Calculated properties

When rock-salt HgSe (Fm-3m) (at 6 GPa) is calculated with HSE12s, the density of states within about 0.2 eV of the Fermi level is 0.362 states/eV per atom and the mean Fermi velocity is 7.056 10⁵ m/s.
We ran DFT (PBEsol) on tetragonal Fe2TlSe2 (I4/mmm) and found that its density of states within about 0.2 eV of the Fermi level is 0.549 states/eV per atom, its spin polarisation near the Fermi level is 15.69 %, its largest spin moment on one atom is 2.584 μB and its orbital moment of the most magnetic element is 0.080 μB.
We ran HSEsol on MnFePdNi5 (Amm2) and found that its density of states within about 0.2 eV of the Fermi level is 0.167 states/eV per atom, its spin polarisation near the Fermi level is 20.09 % and its largest spin moment on one atom is 3.959 μB.
When trigonal Co2Pt7 (P-31m) is calculated with BLYP, the density of states within about 0.2 eV of the Fermi level is 1.183 states/eV per atom, the spin polarisation near the Fermi level is -37.92 % and the largest spin moment on one atom is 1.986 μB.